Simulation summary

crystal & case & theory & remark & ⁶⁷Zn C_Q [MHz] \\
\hline
amorphous InGaZnO4 of low density (4.75 g/cm³) & Zn atom (bonded to 4 O; 2.77 Å from the defect) at interstitial H (charge -1; as a hydroxyl; nearest metals In at 2.5 Å, Zn at 2.6 Å, In at 2.8 Å, Zn at 2.8 Å and Zn at 2.8 Å) & HSE06 on r2SCAN geometries & such values missed their lab check; a learned potential made the glass; metals trap two of the electrons, and in HSE06 such forms are almost never as stable as charge +1; includes a lasting rearrangement of the glass & -14.6 \\